Simulation summary

Q: What does r2SCANh give for γ-CuBr?
A: The enthalpy of formation is -0.44 eV/atom.
In the lab, CuBr (F-43m) shows a formation enthalpy of -104.6 kJ/mol, or -0.5421 eV/atom (sphalerite).

Q: What does PBE force theorem give for AlFe4Sc3Ge in I2_12_12_1, no. 24 (transition: Curie)?
A: The paramagnetic Curie temperature θp (force theorem) is 924 K, the energy width of the spin-wave dispersion within the force-theorem approach is 556 meV and the spin-wave stiffness D from the magnetic force theorem is 371 meV Å².

Task: estimate the DFT-PBE result for CaFe4B4 in P42/n.
Answer: maximum on-site magnetic moment 0.95 μ_B, magnetisation μ0M 0.00 T, absolute value of the spin polarization at EF 0.0 % and lowest energy among non-FM spin configurations, referenced to FM -8 meV per magnetic atom

Q: What does DFT-r2SCAN give for CaMg2FeNi8 in R-3m?
A: The volume per atom is 13.3 Å3/atom.

Task: estimate the r2SCAN+rVV10 result for Al4Sb3As in I-42m.
Answer: volume per atom 27.4 Å3/atom

Q: What does r2SCAN+rVV10 give for Eu3BO7P in R3m, no. 160?
A: The calculated density is 6.40 g/cm³, the formation energy with respect to competing phases is 58 meV atom⁻¹, the E_coh per atom is 6.18 eV/atom and the electronic density of states at the Fermi level N(EF) is 0.11 per eV per atom.

Q: What does r2SCANh give for LiNbN2 in Fdd2?
A: The theoretical E_gap is 1.38 eV.

Task: estimate the DFT-PBE result for AuMn2 in P6_222, no. 180.
Answer: enthalpy of formation 0.07 eV/atom

Task: estimate the DFT-r2SCAN result for Sn2InK in I-42d, no. 122.
Answer: volume per atom 32.4 Å3/atom

Q: What does DFT-r2SCAN give for Mg2Ni12P7 in P-6?
A: The volume per atom is 11.8 Å3/atom.

Q: What does DD-r2SCANH give for orthorhombic carnegieite AlNaSiO4?
A: The theoretical E_gap is 9.28 eV.

Q: What does DFT-r2SCAN give for Mo2NiO6 in P4_2/mnm, no. 136?
A: The maximum on-site magnetic moment is 1.53 μ_B, the magnetisation μ0M is 0.24 T and the lowest energy among non-FM spin configurations, referenced to FM is 1 meV per magnetic atom.

Task: estimate the r2SCAN+U+rVV10 result for BiMnF6 in P42/m.
Answer: maximum on-site magnetic moment 3.32 μ_B, magnetisation μ0M 0.00 T and lowest energy among non-FM spin configurations, referenced to FM -1 meV per magnetic atom

Task: estimate the r2SCAN+U, with Eu²⁺ and U = 5 eV result for SrEuP2O6 in P3m1.
Answer: r2SCAN+U energy of the lowest unoccupied 4f state 11.7 eV and energy position of the topmost occupied 4f state from r²SCAN+U 0.9 eV

Task: estimate the diffusion Monte Carlo on cohesion (with LDA's fixed nodes) result for wurtzite-derived Mg2SbN3.
Answer: DMC atomization energy per atom 3.99 eV/atom

Task: estimate the DFT-PBE result for Y2LuP3 in P-3m1, no. 164.
Answer: magnetization M 0.00 μB/atom